Computed values

formula; space group; case; theory; remark; result
K4SnO4; P-1; Sr substituting for K (site 4 of 4), 1 in 16; r2SCAN+rVV10; -; "calculated widest gap near the Fermi level 2.743 eV; calculated gap between filled and empty levels 0.000 eV"
Lu2Si2O7; P21/c; (010) surface, 5.3 Å film; hybrid DFT (HSE06); -; ionization potential 7.45 eV
monoclinic K2CaSn2S4; C2/m, monoclinic; -; hybrid DFT (HSE06); -; "lattice constant a 16.25 Å; lattice constant b 4.061 Å; lattice constant c 10.69 Å; density 2.828 g/cm³; mean distance to the nearest neighbour 2.705 Å; β of the conventional cell 126.3 °"
tetragonal Rh3CoAl4; P4/mmm, tetragonal; -; hybrid DFT (HSE06); -; "density of states within about 0.4 eV of the Fermi level 0.184 states/eV per atom; spin polarisation near the Fermi level 38.64 %; largest spin moment on one atom 1.324 μB"
(10-10) hexagonal ScAl2 surface; P63/mmc, hexagonal; 4.6 Å film; DFT (LDA); doubtful: it includes the strain energy of another functional's geometry; surface energy 1.47 J/m²
(100) orthorhombic Cu2ZnAl2 surface; Pmmn, orthorhombic; 4.1 Å film; DFT (PBEsol); doubtful; density of states within about 0.2 eV of the Fermi level 0.476 states/eV per atom
ZrSn4S10; C2/m; sheet, 2 layers; rVV10; -; hole mass (harmonic mean over directions) 0.411 m_e
tetragonal VRu2Si; P4/mmm, tetragonal; Mo at the vanadium position (Mo_V), 1 in 8; DFT (PBEsol); -; "net spin moment of the cell 3.859 μB; largest spin moment on one atom 0.718 μB"
Hf2V2C3; C2/m; (001) surface, 14.9 Å film; DFT (r2SCAN); doubtful; work function 3.95 eV
YPt2GaSi; P4/nmm; (100) surface, 8.3 Å film; PET-OMAD-S (machine-learned potential); -; surface energy 1.31 J/m²
orthorhombic VNiPtSi3; I212121, orthorhombic; -; AM05; -; net moment 0.10 μB per atom
(100) tetragonal Hf4TiN5 surface; I4/m, tetragonal; 10.6 Å film; DFT (r2SCAN); -; work function 2.31 eV
CrPd3Cu3; -; (0001) film, about 11 Å thick (on the ordered crystal's own axes); DFT (r2SCAN); not the ground state; work function 4.88 eV
monoclinic La6CO5; C2/m, monoclinic; neutral O self-interstitial (O_i), 36-atom cell; DFT (r2SCAN); -; largest shift of a host atom 0.361 Å
monoclinic ZrSnS4; P21, monoclinic; vanadium at the Zr position, 1 in 4; B3LYP; -; "calculated widest gap near the Fermi level 1.601 eV; calculated gap between filled and empty levels 1.601 eV; net spin moment of the cell 1 μB; largest spin moment on one atom 1.113 μB"
rhombohedral SrTl2SnCl6; R3, rhombohedral; Cd at the Tl position (Cd_Tl) (site 2 of 2), 1 in 8; DFT (PBEsol); -; "lattice constant a 7.637 Å; lattice constant c 18.95 Å; mean distance from the doped site to its 6 nearest neighbours 2.999 Å; change in volume per atom -1.033 %"